We ran PBEsol on V_{I}^0 (next to 2 Ge) in Cs2GeI4 (I4/mmm, tetragonal) (35-atom cell) (remark: doubtful) and found that its net spin moment of the cell is 0.340 μB and its largest spin moment on one atom is 0.049 μB.
We ran BLYP on the (010) surface of Sc2IrCoGa4 (Amm2) (4.1 Å film) and found that its density of states within about 0.2 eV of the Fermi level is 0.911 states/eV per atom.
When the Ti5InBi2(100) surface (I4/mcm, tetragonal) (10.6 Å film) is calculated with PBEsol, the surface energy is 1.5 J/m².
We ran r2SCAN on Sr_{Rb} in Rb2Cu2ZrS4 (P-1, triclinic) (1 in 6) and found that its lattice constant a is 3.814 Å, its lattice constant b is 7.298 Å, its lattice constant c is 7.581 Å, its mean distance from the doped site to its 13 nearest neighbours is 3.415 Å and its change in volume per atom is -2.427 %.